At the r2SCAN+rVV10 level, AgSc2O2(PO4) (P21) shows a formation enthalpy of -2.83 eV per atom. At the r2SCAN+rVV10 level, Zn4InP5 (P-1) shows a formation enthalpy of -0.25 eV per atom. At the r²SCAN level, Cu5Si3 (P1) (NM calculation) shows a formation enthalpy of 0.09 eV per atom. At the HSE06 level, MnFeF6 (C2/c) shows a formation enthalpy of -2.70 eV per atom. At the r²SCAN level, CaY2Ag2O5 (P3m1) shows a formation enthalpy of -2.60 eV per atom. According to r2SCAN+rVV10, TeSeO4 (P21) has a formation enthalpy of -0.93 eV per atom. At the r²SCAN level, Ba2SrFeN3 (C2/m) shows a formation enthalpy of -0.57 eV per atom. According to r²SCAN, Y2MgO4 (Fd-3m) has a formation enthalpy of -3.43 eV per atom. At the r2SCAN+U+rVV10 level, molybdenum(IV) fluoride (MoF4) (P21/c) shows a formation enthalpy of -2.64 eV per atom. According to r2SCAN+U+rVV10, BaFe2O3(OH)2·9H2O (P-1) has a formation enthalpy of -1.26 eV per atom. At the r2SCAN+rVV10 level, SnWSe5 (P1) shows a formation enthalpy of -0.34 eV per atom. At the r2SCAN+rVV10 level, Rb3SbTe4 (R3c) shows a formation enthalpy of -0.81 eV per atom. At the r²SCAN level, GdIn3O6 (Ibca) shows a formation enthalpy of -2.28 eV per atom. At the r²SCAN level, LaTh3Co8 (P-4m2) shows a formation enthalpy of -0.05 eV per atom. According to r2SCAN+rVV10, Pt3Se2 (P-3m1) has a formation enthalpy of 0.25 eV per atom. According to HSE06+D3, Al2O2(CO3) (Pca21) has a formation enthalpy of -2.50 eV per atom. At the r²SCAN level, LaNdCo3 (Cmc21) shows a formation enthalpy of -0.02 eV per atom. According to r²SCAN, CaAu3BiF2 (P-4m2) has a formation enthalpy of -1.60 eV per atom. According to r2SCAN+rVV10, Pb3ZrO5 (Pmma) has a formation enthalpy of -2.06 eV per atom. At the r2SCAN+rVV10 level, Al6N4Te3 (Cm) (NM calculation) shows a formation enthalpy of -0.99 eV per atom. At the r2SCAN+U level, WReO6 (Fm-3m) (NM calculation) shows a formation enthalpy of -2.01 eV per atom. At the r2SCAN+rVV10 level, LiAgAl2Te4 (Pc) shows a formation enthalpy of -0.61 eV per atom. According to r2SCAN+rVV10, Ni3AgAs3 (Imma) has a formation enthalpy of -0.23 eV per atom. At the GGA-PBEsol level, FeCoNi2B2 (P-42m) shows a formation enthalpy of -0.33 eV per atom. According to r²SCAN, YGa3Ge (C2/m) has a formation enthalpy of -0.41 eV per atom. At the r²SCAN level, Rh40Be19Si21 (P4/mmm) shows a formation enthalpy of -0.83 eV per atom. At the r2SCAN+U level, CuScGaO4 (R3m) shows a formation enthalpy of -2.32 eV per atom. According to r2SCAN+U, Mg2Nb2VO8 (C2/c) has a formation enthalpy of -2.94 eV per atom. According to r2SCAN+rVV10, InGa3S6 (P1) has a formation enthalpy of -0.80 eV per atom. According to r2SCAN+D4, yttrium platinum bismuth (YPtBi) (F-43m) has a formation enthalpy of -1.16 eV per atom. At the r2SCANh level, Ba2Ag2PbBi2Te4 (R-3m) shows a formation enthalpy of -0.86 eV per atom. At the HSE06 level, Al4WO8 (P21/c) shows a formation enthalpy of -2.82 eV per atom.